Computed values

Ti3WGe4Sb4 [P4/nmm] by r²SCAN => mass per unit volume 8.22 g cm⁻³, cohesive energy 4.25 eV per atom, electronic DOS g(EF) 0.27 per eV per atom
Zr4C3Bi2 [#164], (0001) surface plane by r2SCAN+rVV10 => surface energy γ 0.19 J/m2
Mg3Co intermetallic [#185] by r²SCAN => maximum on-site magnetic moment 1.75 Bohr magnetons, magnetization 0.00 T, absolute value of the spin polarization at EF 0.00 %, energy change from FM to the most stable non-FM ordering -34 meV per magnetic atom
sodium nickel vanadium oxide (NaNiVO4) [#74] by r²SCAN => rigidity modulus 68 GPa, Young's modulus 176 GPa
bismuth gallium oxide (BiGaO4) [#65] by HSE06 => calculated Eg (direct) 0.85 eV
Fe2As [Amm2] by r²SCAN => rigidity modulus 51 GPa, Young's modulus 133 GPa
NaSr3SbO6 [#167] by r²SCAN => formation enthalpy -2.59 eV per atom
nickel oxide (NiO) [#225], neutral Ni vacancy (V_Ni), under nickel-rich conditions by r2SCAN+U => formation enthalpy 3.74 eV